Computed values

- Rb2LaNb2O7 (Cmcm), r2SCAN-relaxed structure, c < b < a: hybrid DFT (HSE06) ρ₀λ product along a (constant mean free path approximation) 617000 ×10⁻¹⁶ Ω m², b-axis ρ₀λ figure of merit in the constant-mean-free-path approximation 33.7 ×10⁻¹⁶ Ω m², ρλ along the c axis at constant λ 32.1 ×10⁻¹⁶ Ω m², ratio λ/⟨σ⟩ of mean free path to direction-averaged conductivity (constant λ) 49.3 ×10⁻¹⁶ Ω m²
- L12 TiIr3 (Pm-3m): LAK (remark: not checked against measurements) ρ₀λ product (constant mean free path approximation) 8.42 ×10⁻¹⁶ Ω m²